First-principles data

| formula | symmetry | system | functional | remark | result |
|---|---|---|---|---|---|
| Nb₂Pd₃Se₈ | Pbam | -2% (001) biaxial strain | PBEsol | doubtful | average electron effective mass 0.58 m0 |
| VW | Cmmm | +2% (001) biaxial strain | MACE-MPA-0 (machine-learned potential) | - | volume 15.2 Å3/atom |
| AsAuClLi | Pmmn | - | PBEsol | - | mass density 6.643 g/cm3; mean NN distance 2.479 Å |
| CdMgTe₆Zn₄ | C2 | - | PBEsol | - | average distance from the Te site to its 4 nearest neighbors 2.688 Å |